DFT results

crystal & case & functional & remark & zinc-67 quadrupolar coupling C_Q [MHz] \\
\hline
amorphous InGaZnO$_{4}$ quenched at 3 K/ps & Zn atom (bonded to 4 O at 1.97 to 2.07 Å), quenched, defect-free, sample ID 1 & HSE06 on r2SCAN geometries & such values missed their lab check; a learned potential made the glass & -16.4 \\